First-principles data

compound  space group  theory  remark  result  experiment
CaMn<sub>2</sub>O<sub>4</sub>  Pbcm, No. 57  DFT-HSE06  in its own antiferromagnetic order  net moment 0.00 μB per atom  -
beta-MnS  F-43m  DFT-PBE  -  lattice constant a 5.476 Å  a = 5.611 Å (sphalerite, 298 K, X-ray diffraction)